{"compound": "Rh14FeCr", "space_group": "P4/mmm, no. 123", "method": "DFT (PBEsol)", "density of states within about 0.4 eV of the Fermi level [states/eV per atom]": 1.241, "spin polarisation near the Fermi level [%]": 7.52, "largest spin moment on one atom [μB]": 2.794}